Simulation summary

Q: What does r²SCAN+rVV10 give for CdSnSeTe in P-6m2?
A: The average DOS within approximately ±0.2 eV of the Fermi level is 0.176 states/eV per atom.

Task: estimate the rSCAN result for BaPdCdGa2 in P4/nmm.
Answer: average DOS within approximately ±0.2 eV of the Fermi level 0.625 states/eV per atom

Q: What does r²SCAN give for a two-dimensional crystal of ordered GaSe<sub>0.5</sub>S<sub>0.5</sub> (in-plane ε<sub>xx</sub> = ε<sub>yy</sub> = +2%) (remark: doubtful)?
A: The conduction band minimum below the vacuum level is 4.07 eV.

Task: estimate the HSE06@PBE result for a two-dimensional crystal of ordered Hf<sub>0.5</sub>Zr<sub>0.5</sub>S<sub>2</sub> (uniaxially strained by +1.2% along a shortest lattice vector).
Answer: calculated band gap 2.20 eV

Task: estimate the MS2 result for ordered Ba<sub>0.5</sub>Sr<sub>0.5</sub>ZrO<sub>3</sub> in P4/mmm (remark: doubtful: it includes the strain energy of another functional's geometry).
Answer: ΔE<sub>f</sub> -3.38 eV per atom

Q: What does GGA-PBE give for Ag<sub>4</sub>AsF in R-3m (at the lattice parameters of Na<sub>4</sub>AsF)?
A: The average DOS within approximately ±0.2 eV of the Fermi level is 0.192 states/eV per atom.

Task: estimate the SevenNet-0 (machine-learned potential) result for Ag<sub>2</sub>NiSn in Pm.
Answer: shear modulus (VRH average) 10.17 GPa and Hill-averaged Young's modulus 29.22 GPa

Q: What does non-SCC DFTB (tight binding) give for 6H-silicon carbide in P6<sub>3</sub>mc (uniaxial strain ∥ [0001]: +1.5%)?
A: The strain energy is 3.299 meV per atom and the uniaxial tensile stress (negative in compression) is 6.298 GPa.

Task: estimate the LDA result for RuPdNi<sub>2</sub>Ge<sub>4</sub> in Pm (biaxial ε<sub>∥</sub> = +1%, (001) plane).
Answer: average DOS within approximately ±0.2 eV of the Fermi level 0.382 states/eV per atom

Q: What does PET-OMat-S (machine-learned potential) give for CrMoCN in R3m (remark: without LO-TO splitting)?
A: The highest phonon wavenumber at q = 0 (without LO–TO splitting) is 677 1/cm.

Task: estimate the GGA-PBEsol result for orthorhombic WSnO<sub>4</sub>.
Answer: direction-averaged hole mass m<sub>h</sub> (harmonic mean) 1.479 m0

Task: estimate the AM05 result for BaSrTi2O6 in P4mm (+3% biaxial strain in the (001) plane, other dimensions held).
Answer: electron effective mass 0.62 m0